Simulation summary

Calculations on the tetragonal FeSm2SrSe5(102) surface [I4/mcm] with r²SCAN yield a surface energy of 0.44 J/m2.
Calculations on the tetragonal Ga2CuTa(101) surface [P4/mmm] with r²SCAN yield a surface energy of 1.79 J/m2.
With r²SCAN, we obtain for the tetragonal Ir3NiSc4(114) surface [I4/mmm] a surface energy of 1.81 J/m2.
Calculations on the (001) surface of Zn2TiO4 [P4322] with r²SCAN yield a surface energy of 1.07 J/m2.
With r²SCAN, we obtain for the orthorhombic ZnCuMg(001) surface [Imma] a surface energy of 1.41 J/m2.
With r²SCAN, we obtain for the triclinic RuHf7BaO16(1-20) surface [P1] (remark: may be polar) a surface energy of 0.97 J/m2.
With r²SCAN+rVV10, we obtain for the anti-ThCr2Si2-type BiGd2O2(103) surface a surface energy of 0.99 J/m2.
Calculations on the monoclinic Cr4Al3Mg4BiS16(011) surface [P2/m] with r²SCAN yield a surface energy of 1.00 J/m2.
Calculations on the monoclinic Ag2KTe2(011) surface [P2_1/m] with r²SCAN+rVV10 (remark: perhaps lowered by a distortion) yield a surface energy of 0.41 J/m2.
Calculations on the tetragonal Nb4Ta3Ag8AsO24(101) surface [I4/mmm] with r²SCAN (remark: perhaps lowered by a distortion) yield a surface energy of 0.97 J/m2.
With r²SCAN, we obtain for the tetragonal ScCuRa2O4(101) surface [P4/mmm] a surface energy of 0.91 J/m2.
Calculations on the orthorhombic Cd2MgSe2S(100) surface [Cmc2_1] with r²SCAN yield a surface energy of 0.36 J/m2.
Calculations on the orthorhombic IrSc3Si3(101) surface [Pnma] with r²SCAN yield a surface energy of 1.59 J/m2.
Calculations on the (102) surface of ZrGeTe3 [Pnma] with r²SCAN yield a surface energy of 0.07 J/m2.
Calculations on the monoclinic VTi2C2(20-1) surface [C2/m] with r²SCAN yield a surface energy of 2.13 J/m2.
With r²SCAN, we obtain for the triclinic Bi8Lu7CaO32(111) surface [P1] (remark: perhaps lowered by a distortion) a surface energy of 0.94 J/m2.
With r²SCAN, we obtain for the orthorhombic MgGe2O5(110) surface [Cmcm] a surface energy of 0.84 J/m2.
Calculations on the triclinic YPSe4(01-1) surface [P-1] with r²SCAN+rVV10 yield a surface energy of 0.19 J/m2.
With r²SCAN, we obtain for the rhombohedral Al3LaGe3(0001) surface [R-3] a surface energy of 0.80 J/m2.
Calculations on the monoclinic Mn2Li4Si3O10(001) surface [C2/c] with r²SCAN+U yield a surface energy of 0.51 J/m2.
Calculations on the monoclinic ordered K0.5Na1.5Ga2Te3(110) surface [C2/m] with r²SCAN+rVV10 yield a surface energy of 0.45 J/m2.
With r²SCAN+rVV10, we obtain for the (10-10) surface of wurtzite HgTe [P63mc] a surface energy of 0.22 J/m2.
Calculations on the hexagonal AlFe3Zr2(10-10) surface [P6_3/mmc] with r²SCAN yield a surface energy of 2.26 J/m2.
Calculations on the tetragonal Ir3Ti5(103) surface [P4/mmm] with r²SCAN yield a surface energy of 2.25 J/m2.
Calculations on the cubic Al3Nb3C(111) surface [Fd-3m] with r²SCAN yield a surface energy of 2.05 J/m2.
Calculations on the tetragonal ZnIr5Sc2B2(110) surface [P4/mbm] with r²SCAN yield a surface energy of 2.22 J/m2.
Calculations on the (100) surface plane of pirquitasite (SnZnAg2S4) [I-4] with r²SCAN+rVV10 yield a surface energy of 0.69 J/m2.
With r²SCAN, we obtain for the hexagonal InCdMg6(10-10) surface [P-6m2] a surface energy of 0.66 J/m2.
With r²SCAN, we obtain for the cubic GaSc16Ge7Se32(100) surface [P-43m] a surface energy of 0.38 J/m2.
Calculations on the trigonal Al3Ir2(0001) surface [P-3m1] with r²SCAN yield a surface energy of 1.78 J/m2.
Calculations on the (001) surface of PtICl [P-1] with r²SCAN+rVV10 yield a surface energy of 0.16 J/m2.
With r²SCAN, we obtain for the hexagonal VScB4(10-12) surface [P6/mmm] a surface energy of 2.79 J/m2.